[rev-vdW-DF2] SiCl3N(CH3)2 adsorbed on the (110) facet of tetragonal-phase MoSi2 terminated by molybdenum and silicon: minimum bond length from adsorbed-species nitrogen to surface molybdenum = 2.40 Å, nearest-neighbour distance from adsorbate Si to surface Si = 2.40 Å, minimum bond length from adsorbed-species chlorine to surface molybdenum = 2.54 Å, d(C–N) in the adsorbate = 1.49 Å, d(N–Si) in the adsorbate = 1.88 Å, maximum Si–Cl bond distance in the adsorbate = 2.46 Å
[rev-vdW-DF2] Mo(321) with adsorbed SiN: minimum bond length from adsorbed-species nitrogen to surface molybdenum = 1.99 Å, minimum bond length from adsorbed-species silicon to surface molybdenum = 2.43 Å, d(N–Si) in the adsorbate = 1.74 Å
[r2SCAN+rVV10] 1,2,4-triazole adsorbed on bare β-Mo2N(001), coverage 0.69 per nm², intact (remark: the surface is metastable, as it has a lower form): min. d(N–Mo), adsorbate N to surface Mo = 2.22 Å, min. d(C–Mo), adsorbate C to surface Mo = 2.23 Å, maximum change in C–N bond length upon adsorption = 0.188 Å, largest adsorption-induced change in N-N bond length = 0.128 Å, maximum change in C–H bond length upon adsorption = 0.018 Å
[rev-vdW-DF2] CH3NH adsorbed on the Si-terminated Mo5Si3(110) surface: minimum bond length from adsorbed-species nitrogen to surface molybdenum = 2.15 Å, d(C–H) in the adsorbate = 1.10 Å, d(C–N) in the adsorbate = 1.47 Å, d(N–H) in the adsorbate = 1.02 Å
[rev-vdW-DF2] SiIN(CH3)2 adsorbed on the Si-terminated Mo3Si(110) surface: minimum bond length from adsorbed-species nitrogen to surface molybdenum = 2.37 Å, nearest-neighbour distance from adsorbate Si to surface Si = 2.35 Å, minimum bond length from adsorbed-species silicon to surface molybdenum = 2.47 Å, maximum C–N bond distance in the adsorbate = 1.49 Å, d(N–Si) in the adsorbate = 1.84 Å, d(Si–I) in the adsorbate = 2.52 Å